{"formula": "aqueous complexation of [Cd(H2O)7]²⁺ by C2H8N2 yielding [Cd(C2H8N2)(H2O)4]²⁺ + 3 H2O", "case": "ligand, in any protonation state: ethylenediamine", "xc": "PBE0-D3(BJ)/SMD//B3LYP-D4 with 12 explicit outer waters", "remark": "the same calculation in ωB97M-V/SMD missed its lab check; the method's mean absolute error on like measurements is 2.2 log units; a structure keeps a stray imaginary mode", "log10 of the stability constant at 25 °C": 11.5}
{"formula": "Sr5Sn3", "sg": "I4/mcm, tetragonal", "case": "crystal structure from r2SCAN", "xc": "r2SCAN + spin-orbit coupling", "remark": "the structure isn't fully relaxed; its Fermi surface is small, so slight doping could change this greatly", "Sharvin conductance per unit area through the (001) plane [×10¹⁵ S/m²]": 0.0199, "Sharvin conductance per unit area through the (100) plane [×10¹⁵ S/m²]": 0.0272, "Sharvin conductance per unit area through the (110) plane [×10¹⁵ S/m²]": 0.0283, "Sharvin conductance per unit area through the (101) plane [×10¹⁵ S/m²]": 0.0266, "Sharvin conductance per unit area through the (111) plane [×10¹⁵ S/m²]": 0.0278}